Computed values

Calculations on Ba$_\text{La}$ in tetragonal La$_{2}$AuIn$_{8}$ (space group P4/mmm) (substituted fraction x = 1/8) with optB88-vdW (remark: doubtful: it includes the strain energy of another functional's geometry) yield an energy of substitution of 0.44 eV. Calculations on Cd$_\text{Cu}$ in rhombohedral PdCuF$_{6}$ (space group R$\bar{3}$) (substituted fraction x = 1/4) with GGA-PBEsol yield an energy of substitution of -1.82 eV. Calculations on In$_\text{Ta}$ (7-fold site) in orthorhombic Ta$_{3}$B$_{4}$ (space group Immm) (substituted fraction x = 1/15) with r²SCAN yield an energy of substitution of 4.51 eV. Calculations on C$_\text{P}$ in monoclinic Ga$_{4}$Al$_{2}$N$_{5}$P (space group Cm) (substituted fraction x = 1/6) with optPBE-vdW (remark: doubtful: it includes the strain energy of another functional's geometry) yield an energy of substitution of -0.06 eV. With HSE, we obtain for Tl$_\text{In}$ (3-fold site) in monoclinic Ba$_{2}$AgIn$_{2}$ (space group C2/m) (substituted fraction x = 1/12) an energy of substitution of 0.17 eV. Calculations on Ge$_\text{Bi}$ in rhombohedral BaBi$_{2}$Al$_{2}$O$_{7}$ (space group R32) (substituted fraction x = 1/8) with GGA-PBEsol yield an energy of substitution of -0.18 eV. With TM, we obtain for In$_\text{Ge}$ in tetragonal Ti$_{2}$Ge (space group I4/mcm) (substituted fraction x = 1/8) (remark: doubtful: it includes the strain energy of another functional's geometry) an energy of substitution of 2.51 eV. With GGA-PBEsol, we obtain for Cd$_\text{In}$ (site 2 of 3) in monoclinic In$_{3}$Ga$_{3}$AlSb$_{7}$ (space group Cm) (substituted fraction x = 1/9) an energy of substitution of 0.35 eV. With GGA-PBEsol, we obtain for Ga$_\text{V}$ in wolframite-type indium vanadate (space group P2/c) (substituted fraction x = 1/4) an energy of substitution of 6.00 eV. With PET-OMat-S (machine-learned potential), we obtain for Ga substituting for Si in CaMnRuSi2 (space group I-4m2) (1 in 10) an energy of substitution of 0.87 eV. With GGA-PBEsol, we obtain for Fe$_\text{W}$ in orthorhombic VWGeSi$_{3}$ (space group Amm2) (substituted fraction x = 1/6) an energy of substitution of 0.45 eV. With mBEEF, we obtain for W substituting for Zr in ZrNi2Si2 (space group P4/nmm) (1 in 8) (remark: doubtful: it includes the strain energy of another functional's geometry) an energy of substitution of 3.65 eV.